Computed values

Q: What does r²SCAN+rVV10 give for a free-standing (001) slab of monoclinic (P21/c) HfO2 with 6 cation layers (surface peroxide formed by adding 1 O to each face of the 26 Å² cell) (remark: not checked against measurements)?
A: The average cation Bader charge in cation layer 1 from the surface (averaged over both surfaces) is 2.61 e, the average cation Bader charge in cation layer 2 from the surface (averaged over both surfaces) is 2.65 e and the average cation Bader charge in cation layer 3 from the surface (averaged over both surfaces) is 2.65 e.